Simulation summary

At the r²SCAN+rVV10 level, the band of the antisymmetric N-C stretch of CH2 bonded to C and N (mixed with the rock of CH3 bonded to C; rock of CH2 bonded to C and N; one mode per cell) at the reacting site after the step O-SiMe3* + SiH2(NEt2)2 → O-SiH2(NEt2)* + SiMe3(NEt2) (earlier: SiMe3(NMe2) binds at O-H and loses NMe2 as HNMe2) on (101) surface of α-cristobalite SiO$_2$ with 4.9 Q³ silanols/nm² (simulation cell of 1.6 nm²) (remark: not checked against measurements; the product may have lower forms) shows an infrared intensity (per cell, field normal to the surface) of 19 km/mol.
At the rev-vdW-DF2 level, the band of the skeletal bend at Si bonded to three F and Ir (the lower in wavenumber of 2 such; 2 modes per cell) at the reacting site before the step F* + SiF3* → SiF4 (earlier: SiF4 dissociates at its bond to F) on clean Ir(111) (simulation cell of 1.0 nm²) (remark: not checked against measurements) shows an infrared intensity (per cell, field normal to the surface) of 0.0 km/mol.